InCuGe2O6 in R3 | r²SCAN | D_calc: 6.466 g/cm^3 | average nearest-neighbor distance ⟨d_NN⟩: 1.919 Å | length of lattice vector a: 5.046 Å | lattice parameter c: 14.66 Å | ⟨d_NN⟩ (Ge site, 6-fold coordination): 1.912 Å